First-principles data

SrCaPt6Ga4 (P6/mmm) | SevenNet-0 (machine-learned potential) | bulk modulus B0: 139 GPa
BaSr5S2Te2Se2 (Pm) | PBEsol | bulk modulus B0: 43 GPa
Sc8Ni6InSn (P2/m) | MACE-MPA-0 (machine-learned potential) | bulk modulus B0: 88 GPa
trigonal In3PSb2 (No. 164) | PET-MAD-S 1.6 (machine-learned potential) | bulk modulus B0: 58 GPa
monoclinic Ca4Ir2Rh2AlGa (No. 5) | PET-MAD-S 1.6 (machine-learned potential) | bulk modulus B0: 86 GPa
CoPtCu (P4mm) | PBEsol | bulk modulus B0: 225 GPa
triclinic Zn4Si4Bi6SbP (No. 1) | PET-OMat-S+D3(BJ) (machine-learned potential) | bulk modulus B0: 49 GPa
triclinic Mg2Pt3Pd8 (No. 2) | PBEsol | bulk modulus B0: 187 GPa
tetragonal La2ScPd4Sb3 (No. 115) | PBEsol | bulk modulus B0: 100 GPa
orthorhombic Co4Ru2NiPdCu6 (No. 38) | MACE-MPA-0 (machine-learned potential) | bulk modulus B0: 158 GPa
rhombohedral CoPt3Ni3 (No. 160) | EAM (force field) | bulk modulus B0: 194 GPa
rhombohedral In2Al5P3Sb4 (No. 160) | MACE-MPA-0 (machine-learned potential) | bulk modulus B0: 61 GPa
cubic Zr3GeO8 (No. 215) | HSE06 | bulk modulus B0: 241 GPa
orthorhombic Li5Y3 (No. 38) | HSE03 (remark: doubtful) | bulk modulus B0: 24 GPa
monoclinic Mg4Ru2AlIn (No. 12) | PET-OMat-S (machine-learned potential) | bulk modulus B0: 80 GPa
hexagonal Mn2IrN (No. 187) | MACE-MPA-0 (machine-learned potential) | bulk modulus B0: 272 GPa
orthorhombic Ni5CuAu3 (No. 44) | MACE-MPA-0 (machine-learned potential) | bulk modulus B0: 154 GPa
monoclinic Sc2IrNiPt2 (No. 12) | PET-OMat-S (machine-learned potential) | bulk modulus B0: 175 GPa
tetragonal AuAg4 (No. 87) | EAM (force field) | bulk modulus B0: 105 GPa
rhombohedral Ag6Al (No. 148) | SevenNet-0 (machine-learned potential) | bulk modulus B0: 92 GPa
orthorhombic InGa3As2Sb2 (No. 42) | PET-MAD-S 1.6 (machine-learned potential) | bulk modulus B0: 53 GPa
orthorhombic Ti3Pt2NiGe3 (No. 44) | MACE-MPA-0 (machine-learned potential) | bulk modulus B0: 153 GPa
rhombohedral Sn4P7N (No. 146) | MACE-MPA-0 (machine-learned potential) | bulk modulus B0: 44 GPa
Fe5Co2 (R-3m) | EAM (force field) | bulk modulus B0: 182 GPa